Calculated properties

With r2SCAN meta-GGA, we obtain for Er2Rh3Si [No. 166] a SC gap with 4f magnetism ignored of 0.13 meV, a pairing gap spread in the absence of 4f magnetic moments of 78 %, a λL (no 4f moments) of 53 nm, a superconducting coherence length without 4f magnetic moments of 560 nm, an electronic specific heat coefficient γ including electron-phonon enhancement of 10 mJ/(K² mol of formula units) and a DOS at EF summed over both spin channels of 0.49 per eV per atom.
With r2SCAN meta-GGA, we obtain for Ho2OsGe2 [C2/m] a SC gap with 4f magnetism ignored of 0.16 meV, a pairing gap spread in the absence of 4f magnetic moments of 34 %, a λL (no 4f moments) of 130 nm, a superconducting coherence length without 4f magnetic moments of 190 nm, an electronic specific heat coefficient γ including electron-phonon enhancement of 9.6 mJ/(K² mol of formula units) and a DOS at EF summed over both spin channels of 0.54 per eV per atom.
Calculations on NdNi2As2 [No. 129] with r2SCAN meta-GGA yield a SC gap with 4f magnetism ignored of 0.12 meV, a pairing gap spread in the absence of 4f magnetic moments of 150 %, a λL (no 4f moments) of 61 nm, a superconducting coherence length without 4f magnetic moments of 630 nm, an electronic specific heat coefficient γ including electron-phonon enhancement of 5.9 mJ/(K² mol of formula units) and a DOS at EF summed over both spin channels of 0.33 per eV per atom.
Calculations on HoIrSn [P-62m] with r2SCAN meta-GGA yield a SC gap with 4f magnetism ignored of 0.46 meV, a pairing gap spread in the absence of 4f magnetic moments of 71 %, a λL (no 4f moments) of 74 nm, a superconducting coherence length without 4f magnetic moments of 97 nm, an electronic specific heat coefficient γ including electron-phonon enhancement of 8.9 mJ/(K² mol of formula units) and a DOS at EF summed over both spin channels of 0.73 per eV per atom.
Calculations on HoTe3 [Cmcm] with r2SCAN meta-GGA yield a SC gap with 4f magnetism ignored of 0.26 meV, a pairing gap spread in the absence of 4f magnetic moments of 68 %, a λL (no 4f moments) of 42 nm, a superconducting coherence length without 4f magnetic moments of 750 nm, an electronic specific heat coefficient γ including electron-phonon enhancement of 2.9 mJ/(K² mol of formula units) and a DOS at EF summed over both spin channels of 0.19 per eV per atom.
Calculations on PrSi [No. 62] with r2SCAN meta-GGA yield a SC gap with 4f magnetism ignored of 0.044 meV, a λL (no 4f moments) of 73 nm, a superconducting coherence length without 4f magnetic moments of 1300 nm, an electronic specific heat coefficient γ including electron-phonon enhancement of 4.3 mJ/(K² mol of formula units), a DOS at EF summed over both spin channels of 0.65 per eV per atom and a plasma energy ħω_p of 3.2 eV.
Calculations on SmPd2Ga2 [No. 139] with r2SCAN meta-GGA yield a SC gap with 4f magnetism ignored of 0.21 meV, a pairing gap spread in the absence of 4f magnetic moments of 46 %, a λL (no 4f moments) of 45 nm, a superconducting coherence length without 4f magnetic moments of 370 nm, an electronic specific heat coefficient γ including electron-phonon enhancement of 12 mJ/(K² mol of formula units) and a DOS at EF summed over both spin channels of 0.64 per eV per atom.
With r2SCAN meta-GGA, we obtain for CaCu5-type NdPt5 a SC gap with 4f magnetism ignored of 0.11 meV, a λL (no 4f moments) of 46 nm, a superconducting coherence length without 4f magnetic moments of 720 nm, an electronic specific heat coefficient γ including electron-phonon enhancement of 14 mJ/(K² mol of formula units), a DOS at EF summed over both spin channels of 0.64 per eV per atom and a plasma energy ħω_p of 5.2 eV.
Calculations on Pr2Ni2In [P4/mbm] with r2SCAN meta-GGA yield a SC gap with 4f magnetism ignored of 0.15 meV, a λL (no 4f moments) of 67 nm, a superconducting coherence length without 4f magnetic moments of 380 nm, an electronic specific heat coefficient γ including electron-phonon enhancement of 11 mJ/(K² mol of formula units), a DOS at EF summed over both spin channels of 0.64 per eV per atom and a plasma energy ħω_p of 3.6 eV.
Calculations on HoRh2B2C [I4/mmm] with r2SCAN meta-GGA yield a SC gap with 4f magnetism ignored of 0.066 meV, a λL (no 4f moments) of 50 nm, a superconducting coherence length without 4f magnetic moments of 1200 nm, an electronic specific heat coefficient γ including electron-phonon enhancement of 6.7 mJ/(K² mol of formula units), a DOS at EF summed over both spin channels of 0.34 per eV per atom and a plasma energy ħω_p of 4.7 eV.
With r2SCAN meta-GGA, we obtain for Dy4Sb3 [No. 220] a SC gap with 4f magnetism ignored of 0.21 meV, a pairing gap spread in the absence of 4f magnetic moments of 30 %, a λL (no 4f moments) of 100 nm, a superconducting coherence length without 4f magnetic moments of 160 nm, an electronic specific heat coefficient γ including electron-phonon enhancement of 25 mJ/(K² mol of formula units) and a DOS at EF summed over both spin channels of 0.95 per eV per atom.